First-principles data

- Y$_6$CrGe (#11): r²SCAN net spin moment 0.2 μ_B/atom
- Li$_3$CoMnGaMo$_2$O$_8$ (#3): r2SCAN+U net spin moment 0.1 μ_B/atom